vdW-DF-cx run on Co₅V (Cmmm, #65), (010) slab, 10.5 Å thick layer (remark: doubtful) finished: net magnetic moment = 0.7 μB/atom